Task: estimate the LDA result for ScSn2BiO6 in P4/mmm.
Answer: formation energy per atom -1.8 eV/atom

Task: estimate the PET-OMat-S+D3(BJ) (machine-learned potential) result for In2Ga2AlP5 in C2 (C2 order).
Answer: formation energy per atom -0.3 eV/atom

Q: What does PBE give for CuAlHfTiO6 in R3?
A: The formation energy per atom is -2.7 eV/atom.

Task: estimate the PBE result for Ba3CaH8 in Pm-3m.
Answer: formation energy per atom -0.5 eV/atom

Q: What does LDA give for AsGaSe2Te in R3m (remark: doubtful: it includes the strain energy of another functional's geometry)?
A: The formation energy per atom is -0.2 eV/atom.

Task: estimate the MS2 result for GeLi2MoO6 in R-3.
Answer: formation energy per atom -2.0 eV/atom

Task: estimate the PET-OMat-S (machine-learned potential) result for Cd3Hg3S5Se in Cm.
Answer: formation energy per atom -0.4 eV/atom

Task: estimate the WC result for Al2BaHfO6 in I-42m (remark: doubtful: it includes the strain energy of another functional's geometry).
Answer: formation energy per atom -3.1 eV/atom

Task: estimate the LAK result for Ti5C2N3 in C2/m (remark: doubtful: it includes the strain energy of another functional's geometry).
Answer: formation energy per atom -1.5 eV/atom

Q: What does r2SCAN+rVV10 give for Co2Pt3Si10 in I4/mmm?
A: The formation energy per atom is -0.4 eV/atom.

Q: What does MACE-MPA-0 (machine-learned potential) give for ZrTa2N3 in I4/mmm?
A: The formation energy per atom is -1.2 eV/atom.

Q: What does WC give for HfMo2N3 in P-6m2 (remark: doubtful: it includes the strain energy of another functional's geometry)?
A: The formation energy per atom is -0.9 eV/atom.

Q: What does SevenNet-0 (machine-learned potential) give for CoMnSn4 in I422 (remark: not the ground state)?
A: The formation energy per atom is 0.0 eV/atom.

Q: What does PBE give for GaIn2LuO6 in R3?
A: The formation energy per atom is -2.1 eV/atom.

Task: estimate the SevenNet-0 (machine-learned potential) result for MoP3TaW in R3.
Answer: formation energy per atom -0.7 eV/atom

Q: What does WC give for Al2GaN2P in P2_1 (remark: doubtful: it includes the strain energy of another functional's geometry)?
A: The formation energy per atom is -0.9 eV/atom.